Computed values

r2SCAN run on Fe2Cr3O12 [P2_1/c], cell parameters taken from Fe2Se3O12 finished: lowest optical-branch frequency at the BZ center (negative for an imaginary mode) = 55.60 cm⁻¹
rVV10 run on S (elemental sulfur) [I4/mmm], at a pressure of 3 GPa finished: lowest optical-branch frequency at the BZ center (negative for an imaginary mode) = 190.3 cm⁻¹
LDA run on CO2 (carbon dioxide) [Cmce], at a pressure of 0.5 GPa finished: lowest optical-branch frequency at the BZ center (negative for an imaginary mode) = 91.65 cm⁻¹
PBEsol run on Ta4Ge3P [R-3m] finished: lowest optical-branch frequency at the BZ center (negative for an imaginary mode) = 69.60 cm⁻¹
MACE-MPA-0 (machine-learned potential) run on Ga4Fe4C [I4/mmm] finished: lowest optical-branch frequency at the BZ center (negative for an imaginary mode) = -64.86 cm⁻¹
PBEsol run on Hg2ZnO3 [Cmc2_1] finished: lowest optical-branch frequency at the BZ center (negative for an imaginary mode) = 31.70 cm⁻¹
LDA run on As2Se3 (diarsenic triselenide), 2D sheet, both in-plane lattice constants changed by +2.4% finished: lowest optical-branch frequency at the BZ center (negative for an imaginary mode) = 50.63 cm⁻¹
rVV10 run on β-indium(II) selenide, -1% strain applied along the [0001] axis finished: lowest optical-branch frequency at the BZ center (negative for an imaginary mode) = 17.87 cm⁻¹
MACE-MPA-0 (machine-learned potential) run on KFeTa2O6 [Fm-3m] (remark: not the ground state) finished: lowest optical-branch frequency at the BZ center (negative for an imaginary mode) = -147.1 cm⁻¹
PET-MAD-S 1.6 (machine-learned potential) run on Ca4ZnTe5 [R-3m] finished: lowest optical-branch frequency at the BZ center (negative for an imaginary mode) = 16.80 cm⁻¹
PET-OMat-S (machine-learned potential) run on Cr5AlSi4 [P4/mmm] finished: lowest optical-branch frequency at the BZ center (negative for an imaginary mode) = 63.46 cm⁻¹
HSE06 run on C4H12Cl2CoN20 [P4nc], at 16 GPa finished: lowest optical-branch frequency at the BZ center (negative for an imaginary mode) = 72.18 cm⁻¹
EAM (force field) run on Fe5Pt4Ni4 [I4/m] finished: lowest optical-branch frequency at the BZ center (negative for an imaginary mode) = 53.29 cm⁻¹
SevenNet-0 (machine-learned potential) run on Co7Ni [Fm-3m] finished: lowest optical-branch frequency at the BZ center (negative for an imaginary mode) = 124.0 cm⁻¹
rVV10 run on C6H5N3OS [P2_1], at a pressure of 6 GPa finished: lowest optical-branch frequency at the BZ center (negative for an imaginary mode) = 26.78 cm⁻¹
LC-ωPBE run on Ti2RuNiBi2 [I-42d] finished: lowest optical-branch frequency at the BZ center (negative for an imaginary mode) = 81.58 cm⁻¹